Simulation summary

Sr2ScO3F [P4/nmm, no. 129] / HSE06 / lattice parameter a: 4.055 Å / c lattice constant: 12.90 Å / crystal density: 4.496 g/cm^3 / mean distance to the closest neighbouring atom: 2.203 Å
LaY3Hf4O14 [R-3m], -0.5% biaxial strain in the (0001) plane / HSE06 / lattice parameter a: 7.388 Å / c lattice constant: 18.25 Å / crystal density: 7.759 g/cm^3 / mean distance to the closest neighbouring atom: 2.111 Å / shortest center-to-vertex distance in the Y coordination polyhedron: 2.232 Å / maximum first-shell Y–neighbour separation r_max: 2.528 Å
rock-salt columbium carbide / r2SCAN / lattice parameter a: 4.482 Å / crystal density: 7.741 g/cm^3 / mean distance to the closest neighbouring atom: 2.241 Å / shortest center-to-vertex distance in the C coordination polyhedron: 2.241 Å / maximum first-shell C–neighbour separation r_max: 2.241 Å [lab value: a = 4.47 Å (298 K), density = 7.6 g/cm³ (given as specific gravity)]
MnFe6Ge6 [P6/mmm, no. 191], +2% uniaxial strain along [11-20] / r2SCAN / lattice parameter a: 5.014 Å / c lattice constant: 8.086 Å / crystal density: 7.692 g/cm^3 / mean distance to the closest neighbouring atom: 2.521 Å / shortest center-to-vertex distance in the Mn coordination polyhedron: 2.733 Å / maximum first-shell Mn–neighbour separation r_max: 3.252 Å